Computed values

| crystal | system | method | remark | result |
|---|---|---|---|---|
| amorphous multicomponent oxide with In, Ga and Zn cations in a mole ratio of 2:2:1 | O atom (bonded to 3 In and 1 Ga at 1.89 to 2.46 Å), sample 4, generated by quenching, no defect introduced | HSE06 on r2SCAN geometries | such values missed their lab check; a learned potential made the glass | ¹⁷O quadrupolar coupling constant C_Q 3.35 MHz |
| am-InGaZnO₄ | O atom (bonded to 1 In, 1 Ga and 1 Zn at 1.83 to 2.14 Å), sample 8, generated by quenching, no defect introduced | HSE06 on r2SCAN geometries | such values missed their lab check; a learned potential made the glass | ¹⁷O quadrupolar coupling constant C_Q 4.90 MHz |
| gallium zinc oxide (amorphous, 2 Ga per 1 Zn) | O atom (neighbours Ga at 1.85 Å (which has 4 O), Zn at 1.94 Å (4 O), Zn at 2.09 Å (4 O), Zn at 2.14 Å (2 O); 2.93 Å from the defect) at an O vacancy (charge 0; the missing O was bonded to 1 Ga and 2 Zn; nearest metals Zn at 1.3 Å, Ga at 1.8 Å, Zn at 2.8 Å, Ga at 3.0 Å and Zn at 3.1 Å) | r2SCAN meta-GGA | such values missed their lab check; a learned potential made the glass; includes a lasting rearrangement of the glass | ¹⁷O quadrupolar coupling constant C_Q -4.73 MHz; η_Q 0.06 |
| amorphous multicomponent oxide with In, Ga and Zn cations in a mole ratio of 2:1:1 | O atom (bonded to 3 In; 3.33 Å from the defect) at an O vacancy (charge +2; the missing O was bonded to 2 In and 1 Zn; nearest metals In at 2.5 Å, In at 2.5 Å, Zn at 2.6 Å, Ga at 2.7 Å and Ga at 3.4 Å) | HSE06 on r2SCAN geometries | such values missed their lab check; a learned potential made the glass | ¹⁷O quadrupolar coupling constant C_Q 6.03 MHz |
| amorphous In-Ga-Zn oxide (In:Ga:Zn = 1:3:2) | O atom (bonded to 1 In and 2 Ga; 3.92 Å from the defect) at interstitial H (charge +1; as a hydroxyl; nearest metals Zn at 2.2 Å, Zn at 2.4 Å, Ga at 2.4 Å, Zn at 2.5 Å and Zn at 2.5 Å) | LAK on r2SCAN geometries | such values missed their lab check; a learned potential made the glass | ¹⁷O quadrupolar coupling constant C_Q 4.92 MHz |
| amorphous multicomponent oxide with In, Ga and Zn cations in a mole ratio of 4:2:3 | O atom (bonded to 2 In and 2 Zn; 3.20 Å from the defect) at an O vacancy (charge +2; the missing O was bonded to 2 In and 2 Zn; nearest metals In at 2.2 Å, Zn at 2.3 Å, Zn at 2.4 Å, In at 2.5 Å and In at 3.4 Å) | LAK on r2SCAN geometries | such values missed their lab check; a learned potential made the glass | ¹⁷O quadrupolar coupling constant C_Q 2.67 MHz |
| amorphous multicomponent oxide with In, Ga and Zn cations in a mole ratio of 3:1:2 | O atom (bonded to 2 In and 1 Ga; 2.86 Å from the defect) at an O vacancy holding one H (charge +1; as H on metal; the missing O was bonded to 3 In and 1 Zn; nearest metals Zn at 2.0 Å, In at 2.2 Å, In at 2.5 Å, In at 2.5 Å and In at 3.6 Å) | r2SCAN meta-GGA | such values missed their lab check; a learned potential made the glass | ¹⁷O quadrupolar coupling constant C_Q 5.46 MHz; η_Q 0.20 |
| indium zinc oxide (amorphous, 1 In per 1 Zn) | O atom (bonded to 4 In; 2.64 Å from the defect) at an O vacancy holding two H (charge 0; as two H on metals; the missing O was bonded to 3 In and 1 Zn; nearest metals Zn at 1.9 Å, In at 2.1 Å, In at 2.2 Å, In at 2.7 Å and Zn at 3.2 Å) | r2SCAN meta-GGA | such values missed their lab check; a learned potential made the glass; the sign means little, as η is near 1 | ¹⁷O quadrupolar coupling constant C_Q -1.40 MHz; η_Q 0.96 |
| indium zinc oxide (amorphous, 1 In per 3 Zn) | O atom (bonded to 2 In and 2 Zn at 1.94 to 2.18 Å), sample 2, generated by quenching, no defect introduced | LAK on r2SCAN geometries | such values missed their lab check; a learned potential made the glass | ¹⁷O quadrupolar coupling constant C_Q 2.19 MHz |